Within GGA-PBEsol, Ga_{Ni} in NiSi (space group #62) (remark: not checked against measurements) is found to have a formation energy relative to that of Ga's most stable site (extreme Ni-rich limit, where a native defect costs no energy) of 3.79 eV, a formation energy relative to that of Ga's most stable site (extreme Si-rich limit, where a native defect costs no energy) of 0.00 eV and a formation energy relative to that of Ga's most stable site (chemical potentials midway between their two extremes) of 1.73 eV.
the gas-phase dissociative electron attachment e⁻ + HfF4(NCMe) → HfF3(NCMe)⁻ + F (NCMe: acetonitrile) was studied in r2SCAN-D4//ωB97X-D3(BJ) (remark: not checked against measurements), where its thermochemical threshold energy at 0 K equals 5.29 eV.
Within PBEsol ΔSCF on r2SCAN geometries, a Ti atom (bonded to 5 N at 2.05 to 2.16 Å and 1 Cl at 2.43 Å; bonded to the added Cl; in the electrode's outer plane) at interstitial Cl (2.3 Å into the amorphous HfO2 from the electrode's outer plane) in a stack of amorphous HfO2 between TiN(001) electrodes with 5.2 more O per nm² (remark: atoms' shifts narrowly missed their lab check; one small model of the interface; the stack has a lower, rebuilt form; includes a wider rearrangement of the stack) is found to have a core-level Ti 2p binding-energy shift (relative to the same atom without the defect) of -0.20 eV, an initial-state part of the Ti 2p shift (relative to the same atom without the defect) of 0.17 eV and a final-state (screening) part of the Ti 2p shift (relative to the same atom without the defect) of -0.37 eV.
Within transition-state theory on optB88-vdW//r2SCAN+rVV10, the reaction OH* + Hacac → acac* + H2O (Hacac = acetylacetone (enol)) on amorphous WO3 with 4.1 × 10¹⁴ OH/cm² (model of W native oxide) (1.46 nm² surface unit cell, gas-phase pressure of 10 Pa) (remark: not checked against measurements; one patch of a glass that a learned potential made; other bonds change too; with estimated vibrations) is found to have a Arrhenius activation energy of desorption of the gaseous product (250 °C) of 0.44 eV and a log10 of the rate constant of desorption of the gaseous product in s⁻¹ (250 °C) of 12.2.